Calculated properties

| formula | symmetry | theory | density of states within about 0.4 eV of the Fermi level [states/eV per atom] |
|---|---|---|---|
| Ta2BP | P63/mmc | r2SCAN-L | 0.221 |